Computed values

r²SCAN gives Si7C in Amm2, #38 an electronic density of states near the Fermi level (within about 0.4 eV) of 0.077 states/eV per atom.
PBE gives the (100) surface of Cd3Hg2SeTe4 in I-4m2 (7.0 Å film) a surface energy σ of 0.19 J/m^2.
HSE06@PBE gives the neutral Te vacancy (VTe) (site 3 of 3) in ordered In2Te2.5S0.5 in Cm, #8 (supercell of 30 atoms) a calculated maximum gap around the Fermi energy of 1.538 eV and a calculated gap between the highest occupied and lowest unoccupied levels of 1.538 eV.
PBEsol gives the neutral N vacancy (VN) in WC-type niobium nitride (supercell of 36 atoms) an electronic density of states near the Fermi level (within about 0.4 eV) of 0.253 states/eV per atom.